First-principles data

* the gas-phase insertion SiCl(CH3)3 + SiF2 → CH3SiCl(CH3)SiF2CH3: transition-state theory with Eckart tunneling on r²SCAN-D4//ωB97X-D3(BJ) (remark: the same calculation in ωB97M-V missed its lab check on rates; may be far slower at low pressure) log₁₀ of the second-order rate constant (cm³ molecule⁻¹ s⁻¹) in the infinite-pressure limit at 100 °C -31.9, log₁₀ of the second-order rate constant (cm³ molecule⁻¹ s⁻¹) in the infinite-pressure limit at 200 °C -28.3, log₁₀ of the second-order rate constant (cm³ molecule⁻¹ s⁻¹) in the infinite-pressure limit at 300 °C -25.9, log₁₀ of the second-order rate constant (cm³ molecule⁻¹ s⁻¹) in the infinite-pressure limit at 400 °C -24.2
* a-GaZnO (Ga:Zn = 5:1), O atom (bonded to 3 Ga at 1.83 to 1.88 Å), defect-free, quenched sample 5: HSE06 on r²SCAN geometries (remark: such values missed their lab check; a learned potential made the glass) ¹⁷O quadrupolar coupling constant C_Q 6.13 MHz
* Si$_{0.5}$Ge$_{0.5}$(100)(2×1) with one Cl per dimer atom, etch step Cl(g) → Cl (on the site's own Si), with the surface's Ge-Si parted (the first reaction of Cl• near the Si-Si back bond of (*Ge)(*Si)SiCl2; once the site has reacted with 1 Cl2), 1.22 nm² cell: r²SCAN+rVV10 (remark: includes the strain of a crowded layer; its electronic state is in doubt; one random arrangement of the alloy; the etchant has already bound at the start; the saddle may be that of another motion) ΔZPE‡ (relative to the start of the reaction path) -0.02 eV
* intermediate of the gas-phase ligand exchange Rh(hfac)(CO)2 + BH3 → RhH(CO)2 + BH2OC(CF3)(CHC(CF3)(O)), singlet, with both the old and the new bonds; hfac: hexafluoroacetylacetonate: PBE0-D3(BJ)//ωB97X-D3(BJ) (remark: not checked against measurements) 298 K enthalpy referenced to the isolated reactants -72.3 kJ mol⁻¹